Calculations on the etch step (*Ge)SiHF2 + H2O(g) → *GeH + SiHF2(OH)(g) (H2O breaking the last Si-Ge back bond) on slab of Ge(111) whose top-layer atoms are each capped with one H (1.25 nm² cell) with r²SCAN+rVV10 yield a final-state length of the newly formed Ge–H bond of 1.54 angstrom.
With r²SCAN+rVV10, we obtain for the etch step (*Ge)GeF3 + HF(g) → *GeH + GeF4(g) (HF breaking the last Ge-Ge back bond; once the site has reacted with 2 HF) on Si0.5Ge0.5(100)-(2×1), with one H on each dimer atom (1.22 nm² cell) (remark: one random arrangement of the alloy) a product-state length of the new Ge-H bond of 1.53 angstrom.